Simulation summary

* dissociative electron attachment to gas-phase SO2Cl yielding O⁻ and SOCl: CCSD(T)//ωB97X-D3(BJ) (remark: not checked against measurements) 0 K thermochemical limit for the reaction 2.20 eV
* gas-phase ion-pair formation e⁻ + MoMe(CO)2 → MoMe(CO)⁻ + CO⁺ + e⁻: ωB97M-V//ωB97X-D3(BJ) (remark: not checked against measurements; a ground state's spin is unsure) 0 K thermochemical limit for the reaction 14.87 eV
* dissociative electron attachment to gas-phase PbOCl2 yielding O⁻ and PbCl2: r2SCAN-D4//ωB97X-D3(BJ) (remark: not checked against measurements) 0 K thermochemical limit for the reaction -0.41 eV
* gas-phase dissociative electron attachment e⁻ + Si(NMe2)(OMe) → Si(NMe2) + OCH3⁻: ωB97M-V//ωB97X-D3(BJ) (remark: not checked against measurements) 0 K thermochemical limit for the reaction 3.14 eV
* SeF⁺ formation from gas-phase SeF2 (e⁻ + SeF2 → SeF⁺ + F + 2e⁻): CCSD(T)//ωB97X-D3(BJ) (remark: not checked against measurements) 0 K thermochemical limit for the reaction 13.34 eV
* the gas-phase dissociative electron attachment e⁻ + SiClI2 → SiI2⁻ + Cl: CCSD(T)//ωB97X-D3(BJ) (remark: not checked against measurements) 0 K thermochemical limit for the reaction 1.10 eV
* dissociative electron attachment to gas-phase MoClBr4 yielding Br⁻ and MoClBr3: r2SCAN-D4//ωB97X-D3(BJ) (remark: not checked against measurements) 0 K thermochemical limit for the reaction -1.90 eV
* gas-phase dissociative electron attachment e⁻ + GaH(OEt) → Ga(OEt) + H⁻: PBE0-D3(BJ)//ωB97X-D3(BJ) (remark: not checked against measurements) 0 K thermochemical limit for the reaction 0.47 eV
* the gas-phase dissociative electron attachment e⁻ + CoI3 → CoI2⁻ + I: CCSD(T)//ωB97X-D3(BJ) (remark: not checked against measurements; some of this molecule's thresholds have a large triples correction) 0 K thermochemical limit for the reaction -1.88 eV
* the gas-phase ion-pair formation e⁻ + ClO3F → ClO3⁺ + F⁻ + e⁻: ωB97M-V//ωB97X-D3(BJ) (remark: not checked against measurements) 0 K thermochemical limit for the reaction 10.46 eV
* gas-phase dissociative electron attachment e⁻ + CH2=CHCN → C2H3⁻ + CN, parent molecule: acrylonitrile: CCSD(T)//ωB97X-D3(BJ) (remark: not checked against measurements) 0 K thermochemical limit for the reaction 4.94 eV
* dissociative electron attachment to gas-phase AlH2I yielding I⁻ and AlH2: B2GP-PLYP-D3(BJ)//ωB97X-D3(BJ) (remark: not checked against measurements) 0 K thermochemical limit for the reaction 0.69 eV